DFT results

| formula | space group | method | magnetic moment per atom [μ_B/atom] |
|---|---|---|---|
| tetragonal Cs2CrSnCl6 | I4/mmm, #139 | r²SCAN+U+rVV10 | 0.00 |
| orthorhombic La2Ir | Cmc2_1, #36 | DFT-r2SCAN | 0.00 |